Computed values

Compound; Symmetry; Case; Functional; Remark; Result; lab value
Ca4PAsBr2; P2/m; -; PET-OMAD-S (machine-learned potential); -; volume 26.7 Å³/atom; -
Au2BrI; P-421m; -; evGW0@r2SCAN; -; calculated band gap 2.55 eV; -
BiAuS2; R-3m; ε_biax = +1.5% in the (0001) plane; N12; without LO-TO splitting; top optical phonon 388 cm-1; -
RhGaS; Pmn21; -2% uniaxial strain along [010]; HSE; without LO-TO splitting; top optical phonon 429 cm-1; -
Rb2SeSO5; P1; -; GW (G₀W₀@HSE06); -; calculated band gap 7.39 eV; -
NiWTi2; Fm-3m; +1.5% uniaxial strain parallel to [001]; HSE; -; lowest optical phonon at the zone centre (negative if imaginary) 189.4 cm⁻¹; -
Al3ZnTi2; Cmmm; -; GGA-PBEsol; -; "longitudinal speed of sound in a polycrystal 7.163 km/s; transverse speed of sound in a polycrystal 4.330 km/s; elastic Debye temperature 574.4 K"; -
Pb4BeSSe4; R3m; -; r2SCAN+SOC; -; calculated smallest direct gap 1.421 eV; -
β-molybdenum diboride; -; P = 10 GPa; PBEsol+DMFT; -; "largest lasting moment of a d shell in the paramagnet 0.062 μB; largest instantaneous moment of a d shell 1.715 μB; mass enhancement of the quasiparticles 1.076"; -
Y3AsTe2; P-3m1; (0001) biaxial strain, ε∥ = +1.5%, ε⊥ = 0; r²SCAN; without LO-TO splitting; top optical phonon 197 cm-1; -
DyRuAsO; P4/nmm; -; HSE; -; net moment 1.25 μB/atom; -
TiTe3; P21/m; at 4 GPa; HSE06+D3(BJ); -; lowest optical phonon at the zone centre (negative if imaginary) 48.91 cm⁻¹; -
Ta3TiSi2; Fmm2; -; mBEEF; -; density of states within about 0.4 eV of the Fermi level 0.582 states/eV per atom; -
Zr2VCN2; Cm; -; GGA-PBEsol; -; volume 11.2 Å³/atom; -
ThMgRb2Se4; P2/m; -; r²SCAN; without LO-TO splitting; top optical phonon 220 cm-1; -
anatase titanium(IV) oxide; -; +0.8% uniaxial strain parallel to [001]; WC; -; calculated band gap 2.14 eV; unstrained TiO2 (anatase, I41/amd): band gap = 3.2 eV (bulk)